Simulation summary

We ran rev-vdW-DF2 on solid Zr(C5H4SiMe3)(C7H7) (C5H4SiMe3 has SMILES C[Si](C)(C)c1cc[cH-]c1, C7H7 has SMILES C1=CC=C[CH-]C=C1) (4 formula units per primitive cell of the P21/c molecular crystal) and found that its mean Zr–C bond distance is 2.416 Å, its shortest C···H contact between neighbouring molecules is 2.57 Å, its nearest H–H distance between neighbouring molecules is 2.24 Å and its nearest C–C distance between neighbouring molecules is 3.48 Å.
When solid Zr(C5H5)2(CH6B)2 (CH6B has SMILES [BH3-]C) (molecular crystal, space group Pna21, 4 formula units per primitive cell) is calculated with rev-vdW-DF2, the mean Zr–C bond distance is 2.522 Å, the mean Zr–B bond distance is 2.591 Å, the shortest B···H contact between neighbouring molecules is 2.67 Å, the nearest H–H distance between neighbouring molecules is 2.12 Å and the shortest C···H contact between neighbouring molecules is 2.75 Å.